Calculated properties

[DFT-LDA] rutile TiO2 with 1 Ca for Ti and 2 Ta for Ti in 16 formula units, lowest arrangement found, stress-free, space group P1, the ideal rutile cell's axes a ≤ b, single domain at 0 K and fixed strain (remark: the same calculation in r2SCAN+rVV10 missed its lab check; the rutile cell can't hold a distortion that may lower it; functionals disagree on how polar it is; the cell is polar, so this may be a frozen ferroelectric's response; undoped rutile TiO2 comes out much too soft): avg. static dielectric constant κ = 275, a-axis static dielectric constant = 282, static εr along b = 256, static permittivity parallel to the c axis = 285
[r2SCAN+rVV10 with PBEsol's Born charges and ε∞] Ba-substituted perovskite SrTiO3 (3 Ba on Sr sites per 4 formula units), lowest arrangement found, (110) film at +2% biaxial strain, space group Pm, pseudocubic axes a ≤ b, single domain at 0 K and fixed strain (remark: this method missed its lab check; for one orientation of the dopants; the cell is polar, so this may be a frozen ferroelectric's response; omits the quantum motion that keeps real SrTiO3 non-polar): avg. static dielectric constant κ = 44.3, out-of-plane static κ = 53.3, a-axis static dielectric constant = 48.8, static εr along b = 48.8, static permittivity parallel to the c axis = 35.3
[DFT (PBEsol)] polar HfO2 (Pca2_1, No. 29) with 12.5% overall cation-site Y occupancy built up by successively filling adjacent cation layers parallel to the bc plane and 3.12% of the O positions left empty to compensate, σ = 0, Hf28Y4O62 supercell: mean static dielectric constant at fixed strain = 23.5, clamped static relative permittivity along a (long axis) = 20.3, static relative permittivity εr along the b axis at constant strain = 24.1, polar-axis (c) static dielectric constant, strain-clamped = 26.0
[r2SCAN+rVV10] P42/nmc tetragonal Hf0.5Zr0.5O2, Zn on 6.25% of cation sites, compensating O vacancies on 3.12% of O sites, σ = 0, single SQS configuration, Hf15Zr15Zn2O62 (remark: this method missed its lab check): mean static dielectric constant at fixed strain = 40.5, smallest principal static relative permittivity, strain-clamped = 20.0, intermediate principal component of the static permittivity tensor (clamped) = 39.3, maximum principal value of the clamped static dielectric tensor (constant strain) = 62.1
[DFT (r2SCAN)] Hf0.5Zr0.5O2, tetragonal, S.G. P42/nmc, 6.25% of cation sites occupied by Si, film constrained in plane to the (001) net of the polar phase, biaxially strained by +2%, own lowest-energy orientation, alloy modeled by one Hf15Zr15Si2O64 SQS (remark: the same calculation in r2SCAN+rVV10 missed its lab check; the tetragonal cell is distorted, and is tetragonal only on average): mean static dielectric constant at fixed strain = 21.6, strain-clamped static relative permittivity normal to the film, fourfold axis perpendicular to the film normal = 23.8, smallest principal static relative permittivity, strain-clamped = 17.6, intermediate principal component of the static permittivity tensor (clamped) = 23.0, maximum principal value of the clamped static dielectric tensor (constant strain) = 24.3
[DFT (r2SCAN)] P21/c ZrO2 with 6.25% of the cations replaced by Zn, charge-balanced by O vacancies at 3.12% site concentration, σ = 0, single SQS configuration, Zr30Zn2O62: mean static dielectric constant at fixed strain = 19.6, smallest principal static relative permittivity, strain-clamped = 16.6, intermediate principal component of the static permittivity tensor (clamped) = 20.5, maximum principal value of the clamped static dielectric tensor (constant strain) = 21.7
[DFT-LDA] tetragonal (P42/nmc) HfO2 with Ce on 12.5% of the cation sites, with the dopants filling adjacent cation planes in turn, normal to the polar phase's c axis, stress-free, Hf28Ce4O64 cell (remark: the same calculation in r2SCAN+rVV10 missed its lab check; the tetragonal cell is distorted, and is tetragonal only on average): mean static dielectric constant at fixed strain = 29.0, smallest principal static relative permittivity, strain-clamped = 25.8, intermediate principal component of the static permittivity tensor (clamped) = 30.1, maximum principal value of the clamped static dielectric tensor (constant strain) = 31.0
[r2SCAN+rVV10] monoclinic (P21/c) HfO2 with La on 3.12% of the cation sites, Gd on 3.12% of the cation sites and compensating vacancies on 1.56% of the O sites, stress-free, one quasi-random Hf30LaGdO63 cell: mean static dielectric constant at fixed strain = 17.8, smallest principal static relative permittivity, strain-clamped = 14.9, intermediate principal component of the static permittivity tensor (clamped) = 18.7, maximum principal value of the clamped static dielectric tensor (constant strain) = 19.7
[hybrid DFT (HSE06)] P21/c Hf0.5Zr0.5O2 with 18.8% of the cations replaced by Lu, charge-balanced by O vacancies at 4.69% site concentration, σ = 0, single SQS configuration, Hf13Zr13Lu6O61 (remark: the monoclinic phase is strongly distorted): mean static dielectric constant at fixed strain = 17.5, smallest principal static relative permittivity, strain-clamped = 15.8, intermediate principal component of the static permittivity tensor (clamped) = 17.7, maximum principal value of the clamped static dielectric tensor (constant strain) = 19.2
[DFT (PBEsol)] Pca2₁ Hf0.5Zr0.5O2 with 6.25% Y on cation sites, compensated by vacancies on 1.56% of O sites, (111)-oriented film at +1% biaxial strain, single Hf15Zr15Y2O63 special quasirandom structure (remark: not checked against measurements): mean static dielectric constant at fixed strain = 25.5, static dielectric constant perpendicular to the film plane at constant strain = 24.5, average high-frequency dielectric constant ε∞ = 5.24, clamped static relative permittivity along a (long axis) = 21.8, static relative permittivity εr along the b axis at constant strain = 27.3, polar-axis (c) static dielectric constant, strain-clamped = 27.4
[r2SCAN+rVV10] tetragonal (P42/nmc) ZrO2 with Ge on 6.25% of the cation sites and uncompensated vacancies on 1.56% of the O sites, stress-free, one quasi-random Zr30Ge2O63 cell (remark: this method missed its lab check): mean static dielectric constant at fixed strain = 39.4, smallest principal static relative permittivity, strain-clamped = 20.0, intermediate principal component of the static permittivity tensor (clamped) = 48.7, maximum principal value of the clamped static dielectric tensor (constant strain) = 49.4
[DFT (r2SCAN)] P42/nmc tetragonal Hf0.5Zr0.5O2, Zn on 3.12% of cation sites, compensating O vacancies on 1.56% of O sites, σ = 0, single SQS configuration, Zr16Hf15ZnO63 (remark: the same calculation in r2SCAN+rVV10 missed its lab check; functionals disagree widely): mean static dielectric constant at fixed strain = 71.4, smallest principal static relative permittivity, strain-clamped = 19.2, intermediate principal component of the static permittivity tensor (clamped) = 74.6, maximum principal value of the clamped static dielectric tensor (constant strain) = 120.4
[DFT (r2SCAN)] P42/nmc tetragonal ZrO2, In on 12.5% of cation sites, compensating O vacancies on 3.12% of O sites, σ = 0, single SQS configuration, Zr28In4O62 (remark: the same calculation in r2SCAN+rVV10 missed its lab check): mean static dielectric constant at fixed strain = 52.0, smallest principal static relative permittivity, strain-clamped = 20.6, intermediate principal component of the static permittivity tensor (clamped) = 56.4, maximum principal value of the clamped static dielectric tensor (constant strain) = 79.0
[DFT (PBEsol)] P21/c HfO2 with 18.8% of the cations replaced by Er, charge-balanced by O vacancies at 4.69% site concentration, σ = 0, single SQS configuration, Hf26Er6O61: mean static dielectric constant at fixed strain = 17.4, smallest principal static relative permittivity, strain-clamped = 15.5, intermediate principal component of the static permittivity tensor (clamped) = 17.8, maximum principal value of the clamped static dielectric tensor (constant strain) = 18.9
[DFT-LDA] perovskite compound SrTiO3, (110) epilayer, biaxial strain -0.5%, SG C2/m, pseudocubic a ≤ b, single domain, T = 0 K, const. strain (remark: the same calculation in r2SCAN+rVV10 missed its lab check; functionals disagree on whether it's polar; omits the quantum motion that keeps real SrTiO3 non-polar): avg. static dielectric constant κ = 440, out-of-plane static κ = 450, a-axis static dielectric constant = 530, static εr along b = 406, static permittivity parallel to the c axis = 381
[DFT (r2SCAN)] Pca2₁ ZrO2 with 9.38% Be on cation sites, compensated by vacancies on 4.69% of O sites, σ = 0, single SQS configuration, Zr29Be3O61 (remark: a more distorted form of the stress-free polar phase is lower): mean static dielectric constant at fixed strain = 23.3, clamped static relative permittivity along a (long axis) = 21.5, static relative permittivity εr along the b axis at constant strain = 22.9, polar-axis (c) static dielectric constant, strain-clamped = 25.6